Within PBE, FOSb in #14 is found to have a crystallographic density Dx of 4.78 g/cm^3, a signed distance to the hull of all other phases (positive above) of 11 meV/atom and a cohesive energy (E_coh) of 4.09 eV per atom.

Within r2SCAN, Cl₅CuNaTl₂ in #15 is found to have a calculated smallest valence-to-conduction band separation at the same k-point of 0.95 eV.

AlCu₂NiO₄ in #10 was studied in r²SCAN+U, where its formation energy equals -1.65 eV per atom.

FeTe₃V in #11 was studied in r²SCAN+rVV10, where its crystallographic density Dx equals 6.25 g/cm^3, its signed distance to the hull of all other phases (positive above) equals 68 meV/atom, its cohesive energy (E_coh) equals 3.77 eV per atom and its N(EF) equals 0.20 per eV per atom.

Within HSE06+D3, CuO₄PdPtTl in #12 is found to have an atomic volume of 13.2 Å3/atom.

Within HSE06, SrAlAsS in P3m1 is found to have a calculated smallest valence-to-conduction band separation at the same k-point of 2.47 eV, a crystallographic density Dx of 3.60 g/cm^3 and a signed distance to the hull of all other phases (positive above) of 150 meV/atom.

As₂S₂Se in #9 was studied in r²SCAN+rVV10, where its calculated smallest valence-to-conduction band separation at the same k-point equals 1.61 eV.

Within r²SCAN+rVV10, AgLiP₂Th in #156 is found to have an atomic volume of 20.5 Å3/atom.

Within r²SCAN+rVV10, ClCoNaSe in #129 is found to have a crystallographic density Dx of 3.91 g/cm^3, a signed distance to the hull of all other phases (positive above) of 110 meV/atom, a cohesive energy (E_coh) of 3.65 eV per atom and a N(EF) of 0.40 per eV per atom.

Al₂LaNa₃P₄ in #8 was studied in HSE06, where its calculated E_gap equals 1.79 eV.

Cl₆CuMnTl₂ in #65 was studied in r²SCAN+U+rVV10, where its max. atomic moment equals 4.30 Bohr magnetons, its saturation magnetisation μ_0M_s equals 0.20 T, its abs(P(EF)) equals 100 % and its magnetic energy difference ΔE = E_other − EFM (lowest-energy other order) equals 66 meV per magnetic atom.

CuN₂O₆ in #14 was studied in r²SCAN+rVV10, where its magnetic moment equals 0.00 Bohr magnetons per atom.

Within HSE06, BiCaNa in #189 is found to have a calculated E_gap of 0.74 eV.

O₆OsScSr₂ in #12 was studied in r2SCAN, where its magnetic moment equals 0.00 Bohr magnetons per atom.

Hf₂O₄SYb in #63 was studied in r2SCAN, where its atomic volume equals 13.7 Å3/atom.

HLaOsP in #129 was studied in r2SCAN, where its G equals 73 GPa and its elastic modulus equals 178 GPa.